Computed values

* Li2CuCoO4 (space group Imma): r2SCAN+U mean atomic volume 8.2 Å^3/atom
* Sc₂Hf₂O₇ (space group Amm2, orthorhombic): HSE06 calculated E_g^dir 5.15 eV